Computed values

According to r2SCAN on r2SCAN+rVV10 geometries, a Hf atom (bonded to 4 Cl, and to 2 O of the surface) of intact adsorbed HfCl4 on bare a-InGaZnO4 (adsorption density 0.86 nm⁻²) (remark: one small patch, and a learned potential made the glass) has a Bader atomic charge q(Hf) in the electronic ground state of 2.50 e, a net Bader charge of the core-ionized hafnium atom, core-hole charge included of 2.53 e and a number of electrons gained by the adsorbate on core-hole formation from Bader analysis, which overestimates the charge transfer of 0.39.
According to DFT (r2SCAN), an unsupported nanowire of diameter 0.59 nm with its axis along [100], made of TiN [Fm-3m] (Ti6N6 per period, 12 atoms in total) (remark: not checked against measurements) has an energy per atom relative to the bulk crystal at 0 K of 0.822 eV per atom and an excess energy per unit nominal surface area at 0 K of 2.03 J m⁻².
At the DFT (r2SCAN) level, (111) cleavage through a layer of substitutional Hf on Al sites in Al [Fm-3m] (1 Hf per 4 primitive in-plane unit cells (planar density 3.63 × 10¹⁴ cm⁻²), electrically neutral cell, fracture plane between layers initially 2.30 Å apart) shows a normal traction T_n at rigid opening δ = 2.2 Å of 2.89 GPa.
At the PBEsol ΔSCF on r2SCAN+rVV10 geometries level, a C atom (in C2H5; bonded to 2 H and C, and to Ir of the surface) of reacted ZnEt2 (split into C2H5Zn (on Ir) and C2H5 (on Ir)) on (111) surface of iridium with 25% of its fcc hollows occupied by oxygen in a 2×2 superstructure (adsorption density 0.98 nm⁻²) (remark: its lab check passed, but had no case like this; other products may be lower) shows a C 1s binding energy (referenced to the Fermi level, calibrated to one measured line) of 282.89 eV.
At the transition-state theory on r2SCAN+rVV10 level, the reaction O-H* + MoO2Cl2 → O-MoO2Cl* + HCl at a full inhibitor layer of acetylacetone (enol) (bound by Hacac + OH* → C5H7O2* + H2O; 0.7 per nm²) on SiOCH, modeled as methylated amorphous SiO2 with 2.8 Si-CH3 and 1.4 OH per nm² (1.45 nm² surface unit cell, gas-phase pressure of 10 Pa) (remark: not checked against measurements; one patch of a glass that a learned potential made; the slab may have a lower form; with estimated vibrations) shows an Arrhenius E_a of the reaction from the adsorbed state at 400 °C of 1.79 eV, a log10(A / s⁻¹) for the reaction from the adsorbed state at 400 °C of 12.4, a log k (base 10, k in s⁻¹) for the surface reaction from the adsorbed state at 400 °C of -1.0, a log10(k_rev/s⁻¹) at 400 °C of 5.5 and a log10 of the reactive sticking probability at 400 °C of -15.0.
According to r2SCAN+rVV10, the reaction O-H* + Hf(OtBu)4 → O-Hf(OtBu)3* + tBuOH (Hf(OtBu)4 = tetrakis(tert-butoxo)hafnium) at a full inhibitor layer of aniline (bound by aniline + OH* → C6H6N* + H2O; 4.2 per nm²), less one molecule per cell, on OH-terminated amorphous HfO2 (6.7 OH nm⁻²) (1.19 nm² supercell) (remark: a surface atom is drawn up, over an unknown barrier; an unconfirmed saddle; one patch of a glass that a learned potential made) has a shorter reacting H–O bond distance at the saddle point of 1.19 Å, a transition-state H-O distance of the reacting pairs, longer of the two of 1.23 Å, a shorter reacting Hf–O bond distance at the saddle point of 2.13 Å and a transition-state Hf-O distance of the reacting pairs, longer of the two of 2.37 Å.
According to rev-vdW-DF2 with spin-orbit coupling, a 5-layer stack of BN in Ab Ca Bc Ca Ac stacking (anion positions in capital letters, lowest atomic plane first) (remark: not checked against measurements) has an E_CBM at M w.r.t. the vacuum above the top surface of -1.764 eV, a proportion of the conduction-band-edge state localised in layer 1 from the bottom of 16 %, a proportion of the conduction-band-edge state localised in layer 2 from the bottom of 20 %, a proportion of the conduction-band-edge state localised in layer 3 from the bottom of 22 %, a proportion of the conduction-band-edge state localised in layer 4 from the bottom of 26 % and a proportion of the conduction-band-edge state localised in layer 5 from the bottom of 15 %.
According to rev-vdW-DF2, additional O adatom on Ru(0001) already carrying 10.1 O atoms/nm² (surface cell area 1.59 nm²) (remark: this method missed its lab check on clean surfaces; the clean surface's cell may differ in width) has a ΔE_ads relative to the clean surface (positive = weaker adsorption) of 0.79 eV.
According to r2SCAN+rVV10, NMe3 adsorbed on β-Si3N4(0001) with 6.0 NH2 and 6.0 NH per nm² (coverage 0.67 per nm², intact) has a shortest H-bond distance r(H···N), surface-donated of 2.23 Å.
According to rev-vdW-DF2, atomic F adsorbed on Al/Co-terminated CoAl(110) (remark: this method missed its lab check) has an adsorption energy E_ads (negative = bound) of -4.75 eV and a formation energy relative to HF(g) and H2(g) of -0.86 eV.
According to transition-state theory on HSE06-D3(BJ)//r2SCAN+rVV10, the reaction Ru(EtCp)2 → Ru(EtCp)* + EtCp* (Ru(EtCp)2 = bis(ethylcyclopentadienyl)ruthenium) on amorphous WO3 with 4.1 OH per nm² (a model of tungsten's native oxide) (1.46 nm² cell, gas at 10 Pa) (remark: r2SCAN+rVV10 missed its lab check on sticking probabilities; a higher saddle may lie on the way; one patch of a glass that a learned potential made; the saddle covers only part of the step; with estimated vibrations) has a log k (base 10, k in s⁻¹) for the surface reaction from the adsorbed state at 250 °C of -14.9.
At the PBE0-D3(BJ)//ωB97X-D3(BJ) level, the gas-phase reaction Si(CH3)2(N(CH3)2)2 + Si(CH3)(OSiH3)3 → Si(CH3)3(N(CH3)2) + Si(OSiH3)3(N(CH3)2) (second reactant: a molecular model of a methyl; surface modeled: a low-k organosilicate) (remark: not checked against measurements) shows an activation enthalpy at 298 K relative to the separated reactants on the singlet surface of 226.0 kJ/mol.